First-principles data

| Compound | System | Method | Remark | ⁶⁷Zn quadrupole coupling constant (C_Q) [MHz] |
|---|---|---|---|---|
| a-InGaZnO₄ (cooling rate 3 K/ps) | Zn atom (bonded to 4 O; to 5 O without the defect; 2.32 Å from the defect) at an O vacancy (charge +2; the missing O was bonded to 2 Ga and 2 Zn; nearest metals Ga at 2.1 Å, Zn at 2.2 Å, Zn at 2.3 Å, Ga at 2.3 Å and In at 3.4 Å) | LAK on r2SCAN geometries | such values missed their lab check; a learned potential made the glass; the sign means little, as η is near 1 | -16.9 |